First-principles data

The recoil ejection of H from the surface of hydrogen-terminated silicon (110) surface with one H on each topmost atom (PKA: outermost H, H-Si bonds to the surface: 1, polar angle 25° from the outward normal, random unblocked azimuth, 1.25 nm² cell, 0 K) was studied in DFT (r2SCAN) (remark: Bader's method divides the host's own bonds unreliably), where its average Bader charge on the bonded Si neighbours prior to recoil equals 0.54 e.